Calculated properties

r2SCAN ΔSCF on r2SCAN+rVV10 geometries gives an N atom (bonded to 2 C and Si, and to Ir of the surface) of intact adsorbed SiMe3(NMe2) on bare Ir(111) slab (adsorbed at a surface density of 0.98 × 10¹⁴ per cm²) (remark: not checked against measurements) a core-level N 1s binding-energy shift (relative to N bonded to 2 C and Si in gaseous SiMe3(NMe2), after adding the adsorbate-free surface's work function) of 0.91 eV, an initial-state part of the N 1s shift (relative to N bonded to 2 C and Si in gaseous SiMe3(NMe2), after adding the adsorbate-free surface's work function) of 3.65 eV and a final-state (screening) part of the N 1s shift (relative to N bonded to 2 C and Si in gaseous SiMe3(NMe2), after adding the adsorbate-free surface's work function) of -2.74 eV.

PBEsol ΔSCF on HSE06 geometries gives an N atom (bonded to 3 Si at 1.71 to 1.74 Å; 1.7 Å from the defect's centre; 0.4 Å into the amorphous Si3N4 from the interface) at a Si dangling bond (backed by three N) (charge +1; 2.0 Å into the amorphous Si3N4 from the interface) in a stack of atomistic model 2 of a layer of SiO2 on top of Si3N4 (remark: atoms' shifts narrowly missed their lab check; one small model of the interface) a core-level N 1s binding-energy shift (relative to the mean line inside the amorphous Si3N4 without the defect) of 1.56 eV, an initial-state part of the N 1s shift (relative to the mean line inside the amorphous Si3N4 without the defect) of 1.32 eV and a final-state (screening) part of the N 1s shift (relative to the mean line inside the amorphous Si3N4 without the defect) of 0.24 eV.

PBEsol ΔSCF on r2SCAN+rVV10 geometries gives an N atom (in C9H22N3, which has no bond to the surface; bonded to H and 2 C; donating an H bond to O) of reacted N,N'-diisopropyl-N'',N''-dimethylguanidine (turned into C9H22N3 (with H from the slab, with no bond to the surface)) on (101) face of alpha-cristobalite SiO2 carrying 4.9 hydroxyls per square nanometre as single silanols (adsorbed at a surface density of 0.61 × 10¹⁴ per cm²) (remark: not checked against measurements; other products may be lower) a core-level N 1s binding-energy shift (relative to N bonded to H and 2 C in gaseous Hguan) of 0.53 eV.

HSE06 ΔSCF on r2SCAN+rVV10 geometries predicts that an N atom (bonded to 2 C and Si, and to Si of the surface) of intact adsorbed SiMe3(NMe2) on bare Si(100), with buckled dimers (p(2×2)) (coverage 0.85 per nm²) (remark: not checked against measurements) has a core-level N 1s binding-energy shift (relative to N bonded to 2 C and Si in gaseous SiMe3(NMe2)) of 1.72 eV.

RPBE ΔSCF on r2SCAN+rVV10 geometries predicts that an N atom (bonded to 2 N, and to Ni of the surface) of intact adsorbed benzotriazole on bare NiAl(110) (coverage 1.08 per nm²) (remark: not checked against measurements) has a core-level N 1s binding-energy shift (relative to N bonded to 2 N in gaseous benzotriazole, after adding the adsorbate-free surface's work function) of -1.19 eV.

HSE06 ΔSCF on r2SCAN geometries gives a P–H defect pair (P_Si–H_i) in beta-Si3N4 [P63/m, No. 176] (charge 0, atom: N with 1 H at 1.01 Å and 2 Si at 1.69 Å, 1.0 Å from the defect) (remark: such values missed their lab check) a core-level N 1s binding-energy shift (relative to the same site in the perfect crystal) of -0.17 eV and a core-level N 1s binding-energy shift (relative to the mean over N's sites in the perfect crystal) of -0.47 eV.

PBEsol ΔSCF on r2SCAN+rVV10 geometries predicts that an N atom (bonded to 2 C and Si, and to Hf of the surface) of intact adsorbed SiMe3(NMe2) on amorphous HfO2 with 6.7 OH per nm² (coverage 0.84 per nm²) (remark: not checked against measurements; one small patch, and a learned potential made the glass) has a core-level N 1s binding-energy shift (relative to N bonded to 2 C and Si in gaseous SiMe3(NMe2)) of -0.35 eV.

r2SCAN ΔSCF on r2SCAN+rVV10 geometries predicts that an N atom (in C5H16NSi2; bonded to H and 2 Si, and to Ru of the surface) of reacted SiMe3(NHSiMe3) (split into C5H16NSi2 (on Ru) and CH3 (on Ru)) on bare RuAl(110) (coverage 1.00 per nm²) (remark: not checked against measurements; other products may be lower) has a core-level N 1s binding-energy shift (relative to N bonded to H and 2 Si in gaseous SiMe3(NHSiMe3), after adding the adsorbate-free surface's work function) of -0.41 eV, an initial-state part of the N 1s shift (relative to N bonded to H and 2 Si in gaseous SiMe3(NHSiMe3), after adding the adsorbate-free surface's work function) of 2.12 eV and a final-state (screening) part of the N 1s shift (relative to N bonded to H and 2 Si in gaseous SiMe3(NHSiMe3), after adding the adsorbate-free surface's work function) of -2.53 eV.

r2SCAN ΔSCF on r2SCAN+rVV10 geometries predicts that a surface N atom (bonded to 4 Al; 2.2 Å below the surface's top heavy atom; one of 7 alike) of AlN(0001) with 75% F coverage relative to the top-layer Al sites (remark: its lab check passed, but had no case like this; the slab has an unscreened polarization field; the slab's own field lowers the top's lines by roughly 0.55 eV against the substrate's) has a core-level N 1s binding-energy shift (relative to the substrate's own line) of 0.06 eV and an initial-state part of the N 1s shift (relative to the substrate's own line) of 0.05 eV.

r2SCAN ΔSCF on HSE06 geometries predicts that an N atom (bonded to 3 Si at 1.68 to 1.82 Å; 2.8 Å from the defect's centre; 5.1 Å into the amorphous Si3N4 from the interface at the metal face (0001) of Al0.25Ga0.75N) at an N dangling bond (backed by two Si) (charge -1; 3.2 Å into the amorphous Si3N4 from the interface at the metal face (0001) of Al0.25Ga0.75N) in a stack of Si3N4 on the polar faces of Al0.25Ga0.75N (remark: atoms' shifts narrowly missed their lab check; one small model of the interface; the defect has rebonded away from its first site) has a core-level N 1s binding-energy shift (relative to the same atom without the defect) of -0.30 eV.

r2SCAN ΔSCF on HSE06 geometries predicts that an N atom (bonded to 3 Si at 1.70 to 1.72 Å; 4.7 Å from the defect's centre; 3.7 Å into the amorphous Si4O5N2 from the interface) at interstitial H (charge -1; 4.2 Å into the amorphous Si4O5N2 from the interface) in a stack of Si4O5N2 film on the Si(001) substrate (remark: atoms' shifts narrowly missed their lab check; one small model of the interface) has a core-level N 1s binding-energy shift (relative to the mean line inside the amorphous Si4O5N2 without the defect) of -0.32 eV.

PBEsol ΔSCF on r2SCAN+rVV10 geometries gives an N atom (bonded to N) of intact adsorbed N2 on bare Ru(0001) slab (adsorbed at a surface density of 0.99 × 10¹⁴ per cm²) (remark: not checked against measurements) a core-level N 1s binding-energy shift (relative to N bonded to N in gaseous N2, after adding the adsorbate-free surface's work function) of -6.06 eV.

PBEsol ΔSCF on r2SCAN geometries predicts that an Au-for-Ga substitution (Au_Ga) in wurtzite GaN (charge -2, atom: N with 3 Ga at 1.87 Å and 1 Au at 2.31 Å, 2.3 Å from the defect) (remark: such values missed their lab check) has a core-level N 1s binding-energy shift (relative to the perfect crystal) of -1.63 eV.

PBEsol ΔSCF on r2SCAN+rVV10 geometries gives an N atom (in C8H25N4Zr; bonded to 2 C and Zr; one of 2 alike) of reacted Zr(NMe2)4 (turned into C8H25N4Zr (with H from the slab, on Ga and O)) on amorphous InGaZnO4 bearing 6.9 OH groups per square nanometer (adsorbed at a surface density of 0.86 × 10¹⁴ per cm²) (remark: not checked against measurements; one small patch, and a learned potential made the glass; the surface is metastable, as it has a lower form; other products may be lower) a core-level N 1s binding-energy shift (relative to N bonded to 2 C and Zr in gaseous Zr(NMe2)4) of -0.60 eV.

RPBE ΔSCF on r2SCAN+rVV10 geometries predicts that an N atom (bonded to C and N, and to Ti of the surface) of intact adsorbed benzotriazole on clean C54-TiSi2(001) slab (adsorbed at a surface density of 0.64 × 10¹⁴ per cm²) (remark: not checked against measurements; the thin slab distorts; the surface is metastable, as it has a lower form) has a core-level N 1s binding-energy shift (relative to N bonded to N and C in gaseous benzotriazole, after adding the adsorbate-free surface's work function) of -2.36 eV.

r2SCAN ΔSCF on HSE06 geometries gives an N atom (bonded to 3 Si at 1.81 to 1.83 Å; 4.4 Å from the defect's centre; 2.0 Å into the amorphous Si3N4 from the interface at the N face (000-1) of GaN) at an N vacancy (charge +1; 5.5 Å into the amorphous Si3N4 from the interface at the Ga face (0001) of GaN) in a stack of Si3N4/GaN stack with interfaces on the polar GaN faces (remark: atoms' shifts narrowly missed their lab check; one small model of the interface) a core-level N 1s binding-energy shift (relative to the same atom without the defect) of 2.14 eV.

r2SCAN ΔSCF on r2SCAN+rVV10 geometries predicts that an N atom (in C9H24HfN3; bonded to 2 C and Hf; one of 3 alike) of the adsorbed product of the step Si-H* + Hf(NEtMe)4 → Si-Hf(NEtMe)3* + HNEtMe on Si0.5Ge0.5(100)-(2×1), with one H on each dimer atom (coverage 0.82 per nm²) (remark: not checked against measurements; one random arrangement of the alloy; the product may have lower forms) has a core-level N 1s binding-energy shift (relative to N bonded to 2 C and Hf in gaseous Hf(NEtMe)4) of -0.06 eV, an initial-state part of the N 1s shift (relative to N bonded to 2 C and Hf in gaseous Hf(NEtMe)4) of 1.21 eV and a final-state (screening) part of the N 1s shift (relative to N bonded to 2 C and Hf in gaseous Hf(NEtMe)4) of -1.27 eV.

PBEsol ΔSCF on HSE06 geometries predicts that an N atom (bonded to 1 Al at 1.90 Å and 3 Ga at 1.96 Å; 6.1 Å into the Al0.25Ga0.75N from the interface at the Ga face (0001) of GaN) in a stack of pseudomorphic Al0.25Ga0.75N layer on a GaN(0001) substrate (remark: atoms' shifts narrowly missed their lab check; one small model of the interface; the alloy is an ordered stand-in; includes this model's interface dipole) has a core-level N 1s binding-energy shift (relative to the mean line inside the GaN) of -0.05 eV, an initial-state part of the N 1s shift (relative to the mean line inside the GaN) of -0.18 eV and a final-state (screening) part of the N 1s shift (relative to the mean line inside the GaN) of 0.13 eV.

r2SCAN ΔSCF on r2SCAN+rVV10 geometries gives an N atom (in C9H24HfN3; bonded to 2 C and Hf, and to In of the surface) of the adsorbed product of the step O-H* + Hf(NEtMe)4 → O-Hf(NEtMe)3* + HNEtMe on hydroxylated cubic bixbyite In2O3(111) (3.4 bridging OH/nm²) (adsorbed at a surface density of 0.56 × 10¹⁴ per cm²) (remark: not checked against measurements; the product may have lower forms) a core-level N 1s binding-energy shift (relative to N bonded to 2 C and Hf in gaseous Hf(NEtMe)4) of -0.81 eV, an initial-state part of the N 1s shift (relative to N bonded to 2 C and Hf in gaseous Hf(NEtMe)4) of 0.29 eV and a final-state (screening) part of the N 1s shift (relative to N bonded to 2 C and Hf in gaseous Hf(NEtMe)4) of -1.10 eV.

PBEsol ΔSCF on r2SCAN+rVV10 geometries predicts that an N atom (in C7H18NSi, which has no bond to the surface; bonded to H, 2 C and Si; donating an H bond to O) of reacted trimethyl(pyrrolidino)silane (turned into C7H18NSi (with H from the slab, with no bond to the surface)) on TiN(111), with a full layer of O in the places of the next N, and H on one O in three (coverage 1.08 per nm²) (remark: not checked against measurements; an idealized termination; other products may be lower; the hole is probably overscreened in this small cell; a charge-transfer final state, so the main line may lie higher) has a core-level N 1s binding-energy shift (relative to N bonded to 2 C and Si in gaseous SiMe3(NC4H8), after adding the adsorbate-free surface's work function) of 1.88 eV.

r2SCAN ΔSCF on r2SCAN+rVV10 geometries gives an N atom (bonded to H and 2 C, and to Si of the surface) of intact adsorbed HNMe2 on clean Si-Co-Si trilayer-terminated CoSi2(111) (adsorbed at a surface density of 0.91 × 10¹⁴ per cm²) (remark: not checked against measurements) a core-level N 1s binding-energy shift (relative to N bonded to H and 2 C in gaseous HNMe2, after adding the adsorbate-free surface's work function) of 1.17 eV, an initial-state part of the N 1s shift (relative to N bonded to H and 2 C in gaseous HNMe2, after adding the adsorbate-free surface's work function) of 4.13 eV and a final-state (screening) part of the N 1s shift (relative to N bonded to H and 2 C in gaseous HNMe2, after adding the adsorbate-free surface's work function) of -2.96 eV.

PBEsol ΔSCF on r2SCAN+rVV10 geometries predicts that an N atom (bonded to 2 C and Sn, and to Rh of the surface; one of 2 alike) of intact adsorbed Sn(NMe2)4 on bare Rh(111) slab (adsorbed at a surface density of 1.01 × 10¹⁴ per cm²) (remark: not checked against measurements; partly dissociated, with a bond stretched by over 18%; at best metastable, as a reacted form is lower) has a core-level N 1s binding-energy shift (relative to N bonded to 2 C and Sn in gaseous Sn(NMe2)4, after adding the adsorbate-free surface's work function) of -0.47 eV.

PBEsol ΔSCF on HSE06 geometries gives an N atom (bonded to 4 Si at 1.79 to 1.97 Å; 1.9 Å into the amorphous Si3N4 from the interface) in a stack of Si3N4 film on the Si(001) substrate (remark: atoms' shifts narrowly missed their lab check; one small model of the interface) a core-level N 1s binding-energy shift (relative to the mean line inside the amorphous Si3N4) of 1.23 eV, an initial-state part of the N 1s shift (relative to the mean line inside the amorphous Si3N4) of 1.75 eV and a final-state (screening) part of the N 1s shift (relative to the mean line inside the amorphous Si3N4) of -0.52 eV.

RPBE ΔSCF on r2SCAN+rVV10 geometries predicts that an N atom (bonded to 2 H and C, and to Mo of the surface) of intact adsorbed aniline on bare Mo(110) (coverage 0.89 per nm²) (remark: not checked against measurements) has a core-level N 1s binding-energy shift (relative to N bonded to 2 H and C in gaseous aniline, after adding the adsorbate-free surface's work function) of -0.27 eV.